r2SCAN gives rhombohedral HfBi2CaO6 [R3] (at a temperature of 300 K) a median mean free path Λ of thermal energy carriers of 22 nm, a median speed of heat-carrying phonons of 2.0 km s⁻¹ and a median τph (heat carriers) of 8.4 ps.
r2SCAN predicts that perovskite calcium titanium trioxide [Pnma] has a hole Fröhlich polaron binding energy of 392 meV and a binding energy Eb of the Frohlich electron polaron of 191 meV.
r2SCAN predicts that Sc6Ru7Ga16 [Fm-3m] has a dν/dP of the highest-wavenumber mode of 3.3 cm-1/GPa, a −∂ln ν/∂ln V for the topmost phonon mode of 1.60, a lowest mode gamma of vibrations at 50 cm-1 or higher of 1.0 and a modulus of volume elasticity of 133 GPa.
r2SCAN predicts that orthorhombic TiLu2O5 [Pnma] has a frequency of the most intense IR-active phonon of 346 cm-1, an absolute infrared intensity of the most intense band of 1344 km/mol, a summed IR intensity ΣI_IR of 7740 km/mol and a largest ωLO among the polar modes of 889 cm-1.
r2SCAN predicts that triclinic InZn3CuS5 [P1] has a largest ωLO among the polar modes of 350 cm-1.
HSE06+SOC predicts that holes in PtSi3As2 [P1] has a largest ratio of power factor to scattering time at 300 K of 14 ×10¹⁰ W/(m K² s), a largest ratio of power factor to scattering time at 600 K of 35 ×10¹⁰ W/(m K² s) and a largest ratio of power factor to scattering time at 900 K of 54 ×10¹⁰ W/(m K² s).
r2SCAN+U predicts that monoclinic nickel tungsten oxide [C2/m] (at a temperature of 300 K) has a lattice thermal conductivity along the a axis within a single 100 nm grain of 3.5 W m-1 K-1, a κL ∥ b (within one 100 nm grain) of 3.1 W m-1 K-1 and a lattice thermal conductivity along the c axis within a single 100 nm grain of 3.8 W m-1 K-1.
r2SCAN gives monoclinic Zn2MgSe3 [Cc] (at a temperature of 600 K) a cubic-to-harmonic force ratio in percent at classical thermal displacements of 30 and a percentage of the inverse lifetime of heat-carrying phonons due to four-phonon collisions of 23.
r2SCAN and r2SCAN+rVV10 gives monoclinic InMgCuTe3 [Cm] a low-frequency dielectric constant of 11.
HSE06+SOC gives p-type transport in tetragonal SnBeCu2Se4 [I-4] a largest ratio of power factor to scattering time at 300 K of 12 ×10¹⁰ W/(m K² s), a largest ratio of power factor to scattering time at 600 K of 38 ×10¹⁰ W/(m K² s) and a largest ratio of power factor to scattering time at 900 K of 65 ×10¹⁰ W/(m K² s).
r2SCAN predicts that Li2CdZrF8 [I-4] has a Li RMS displacement per axis at 0 K of 0.084 Å, a Cd RMS displacement per axis at 0 K of 0.038 Å, a Zr RMS displacement per axis at 0 K of 0.035 Å and a F RMS displacement per axis at 0 K of 0.063 Å.
r2SCAN predicts that monoclinic potassium yttrium double tungstate [C2/c] (at a temperature of 600 K) has a lattice thermal conductivity along the a axis within a single 100 nm grain of 1.4 W m-1 K-1, a κL ∥ b (within one 100 nm grain) of 1.1 W m-1 K-1 and a lattice thermal conductivity along the c axis within a single 100 nm grain of 1.9 W m-1 K-1.
r2SCAN+rVV10 and r2SCAN predicts that orthorhombic Y2SeS2 [Immm] has a mean LO phonon frequency ωLO of 37 meV.
r2SCAN gives monoclinic ZnSr2PN [P2_1/m] a gravimetric heat capacity at constant volume (298 K) of 0.394 J g⁻¹ K⁻¹.
r2SCAN+rVV10 gives monoclinic BeCsCl3 [C2/m] (at a temperature of 300 K) a κ_lat of 0.59 W m-1 K-1, a κ_lat without phonon-isotope scattering of 0.60 W m-1 K-1, a lattice thermal conductivity at a grain size of 100 nm of 0.50 W m-1 K-1, a lattice component of thermal diffusivity of 0.44 mm²/s, a constant-volume heat capacity of 1.34 MJ/(m³ K) and a mode-heat-capacity-weighted average anharmonic linewidth as a percentage of frequency of 5.9.
r2SCAN+SOC predicts that holes in CaBiO3 [R3] (remark: The undoped crystal's own electrons and holes change the coefficient by 10 μV/K or more up to 10¹⁹ per cm³ at 900 K, and the second set's often at heavier doping and lower temperature too. Those values hang on the gap, and on giving electrons and holes the same relaxation time. r2SCAN usually makes a gap too narrow. HSE06 gives these bands a gap of 1.66 eV) has a thermopower at 600 K for a doping level of 1e+18 cm⁻³ of 766 μV/K, a thermopower at 600 K for a doping level of 1e+19 cm⁻³ of 568 μV/K, a thermopower at 600 K for a doping level of 1e+20 cm⁻³ of 369 μV/K and a thermopower at 600 K for a doping level of 1e+21 cm⁻³ of 168 μV/K.
r2SCAN predicts that monoclinic Ga2Bi2BaO7 [C2] (at a temperature of 600 K) has a κ_lat of 0.87 W m-1 K-1, a κ_lat without phonon-isotope scattering of 0.87 W m-1 K-1, a lattice thermal conductivity at a grain size of 100 nm of 0.79 W m-1 K-1, a lattice component of thermal diffusivity of 0.40 mm²/s, a constant-volume heat capacity of 2.17 MJ/(m³ K) and a mode-heat-capacity-weighted average anharmonic linewidth as a percentage of frequency of 7.5.
r2SCAN predicts that triclinic AlAg2AsS4 [P1] has a maximum longitudinal piezoelectric modulus e of 0.55 C/m2, a highest longitudinal piezoelectric charge constant d of 21.2 pC/N, a maximum shear piezoelectric charge constant of 32.5 pC/N, an absolute value of the hydrostatic piezoelectric charge coefficient of 19.5 pC/N, a maximum longitudinal piezoelectric voltage coefficient g33* of 220 mV m/N and a maximum thickness-mode electromechanical coupling coefficient k_t² of 10.4 %.
r2SCAN gives monoclinic Sr5Si2N6 [C2/c] (at a temperature of 300 K) a 50% thermal conductivity accumulation frequency of 67 cm-1 and a 90% thermal conductivity accumulation frequency of 295 cm-1.
r2SCAN+SOC predicts that conduction electrons in L-antimony(III) oxide fluoride has a thermopower at 600 K for a doping level of 1e+18 cm⁻³ of -641 μV/K, a thermopower at 600 K for a doping level of 1e+19 cm⁻³ of -443 μV/K, a thermopower at 600 K for a doping level of 1e+20 cm⁻³ of -252 μV/K and a thermopower at 600 K for a doping level of 1e+21 cm⁻³ of -102 μV/K.
r2SCAN predicts that Ca2MgS3 [P-3m1] has an average phonon frequency of the Ca atoms of 194 cm-1, an average phonon frequency of the Mg atoms of 196 cm-1 and an average phonon frequency of the S atoms of 221 cm-1.
r2SCAN+U predicts that trigonal Fe4CaBaO8 [P-31m] has a Ba RMS displacement per axis at 298 K of 0.107 Å, a Ca RMS displacement per axis at 298 K of 0.081 Å, a Fe RMS displacement per axis at 298 K of 0.076 Å and an O RMS displacement per axis at 298 K of 0.104 Å.
r2SCAN predicts that rhombohedral magnesium orthovanadate [R-3m] has a highest phonon frequency ω_max of 950 cm-1, a maximum ωLO(Γ) of 950 cm-1, a first moment of the normalized phonon density of states of 420 cm-1, a Debye temperature from the mean phonon frequency of 807 K, a widest phononic band gap of 126 cm-1 and a vibrational zero-point energy of 78.2 meV/atom.
r2SCAN+SOC predicts that p-type transport in monoclinic ZrNa2Se3 [C2/m] has a thermopower at 600 K for a doping level of 1e+18 cm⁻³ of 596 μV/K, a thermopower at 600 K for a doping level of 1e+19 cm⁻³ of 400 μV/K, a thermopower at 600 K for a doping level of 1e+20 cm⁻³ of 219 μV/K and a thermopower at 600 K for a doping level of 1e+21 cm⁻³ of 98 μV/K.